Simulation summary

Crystal; System; Theory; Remark; Result
hydrogen-passivated Si(100)-2×1 surface with one H bonded to each dimer Si atom; reaction Si-H* + InCl3 → Si-InCl2* + HCl (ligand exchange on a hydrogen-ended surface), in-plane supercell area of 1.18 nm²; HSE06-D3(BJ)//r²SCAN+rVV10 with a ωB97M-V cluster correction; "not checked against measurements; a higher saddle may lie on the way; other bonds change too"; "transition-state energy above the adsorbed reactants 1.35 eV; ETS relative to the separated reactants 0.54 eV; reverse barrier height measured from the adsorbed product state 1.00 eV; overall activation energy (maximum energy increase from any state to any later state, including desorption) 1.35 eV"
hydroxylated α-cristobalite SiO2(101) (single silanols, 4.9 OH/nm²); "reaction O-AlMe2* + MeOH → O-AlMe(OMe)* + CH4 (co-reactant's ligand exchange; following O-H* + AlMe3 → O-AlMe2* + CH4; the grafted Al is bonded to one O and one OH of the surface), in-plane supercell area of 1.63 nm²"; HSE06-D3(BJ)//r²SCAN+rVV10; r2SCAN+rVV10 missed its lab check on barriers; "transition-state energy above the adsorbed reactants 0.92 eV; ETS relative to the separated reactants -0.06 eV; reverse barrier height measured from the adsorbed product state 1.20 eV"
fluorinated rutile SnO2 (110) facet with 9.3 × 10¹⁴ F atoms/cm²; ligand transfer F* + TiCl4 → Cl* + TiFCl3, which hands Cl to a top Sn atom (originally bonded to 5 O and 1 F), surface area of 1.29 nm² per cell; rev-vdW-DF2//r²SCAN+rVV10; "r2SCAN+rVV10 missed its lab check on barriers; a higher saddle may lie on the way; sensitive to the slab's thickness"; "ΔE‡ relative to the adsorbed state 0.37 eV; TS energy relative to separated reactants 0.06 eV; activation energy of the reverse reaction, measured from the adsorbed products 0.81 eV"
As2Se3 (amorphous); reaction As-Se + NH3 → As-NH2 + H-Se of one molecule with one As-Se bond, for the bond with the lowest-energy transition state found; rev-vdW-DF2 on r²SCAN+rVV10 geometries; "barely checked against measurements; a learned potential made the glass; probably about 0.2 eV too low, to judge by coupled cluster on molecules"; activation energy Ea from the lowest-energy pre-reaction state at the bond 1.10 eV
chlorine-terminated m-HfO2(-111) with a Cl surface density of 9.2 nm⁻²; ligand transfer Cl* + Hdmae → dmae* + HCl (dmae = 2-dimethylaminoethoxide), which hands dmae to a top Hf atom (originally bonded to 4 O and 3 Cl), surface area of 1.31 nm² per cell; ωB97M-V//r²SCAN+rVV10; "r2SCAN+rVV10 missed its lab check on barriers; a lower path may exist; includes the strain of a crowded layer"; "ΔE‡ relative to the adsorbed state 1.58 eV; TS energy relative to separated reactants 0.76 eV; overall energy barrier, desorption included (largest energy rise from any state to any later state) 1.58 eV"
Ru(10-10) bearing 1.1 terrace O per nm²; etch step *Ru + *O → RuO(g) (the Ru is an adatom, and takes O from the terrace), surface area of 0.92 nm² per cell; RPBE//r²SCAN+rVV10; "not checked against measurements; a structure isn't fully relaxed; its electronic state is in doubt; r2SCAN+rVV10's magnetism here may be an artefact"; "activation barrier 0.82 eV; activation energy of the reverse reaction, measured from the adsorbed products 0.86 eV"
(0001) surface of β-Si3N4 covered with NH2 (6.0 nm⁻²) and NH (6.0 nm⁻²); reaction N-H* + Nb(OEt)5 → N-Nb(OEt)4* + EtOH (first ligand exchange), in-plane supercell area of 1.50 nm²; HSE06-D3(BJ)//r²SCAN+rVV10; r2SCAN+rVV10 missed its lab check on barriers; "transition-state energy above the adsorbed reactants 0.84 eV; ETS relative to the separated reactants -0.53 eV; reverse barrier height measured from the adsorbed product state 0.20 eV; overall activation energy (maximum energy increase from any state to any later state, including desorption) 1.05 eV"
Ge(100)-(2×1), with one Br on each dimer atom; "etch step (*Ge)GeBr3 + HCl(g) → *GeH + GeBr3Cl(g) (HCl breaking the last Ge-Ge back bond; once the site has reacted with 2 Br2), 1.28 nm² cell"; r²SCAN+rVV10; "this method missed its lab check on barriers; a barrierless path may exist; a higher saddle may lie on the way; includes the strain of a crowded layer; other bonds change too; the saddle covers only a later part of the step"; "activation energy Ea referenced to the path's starting point 0.83 eV; barrier height relative to the separated reactants -0.32 eV"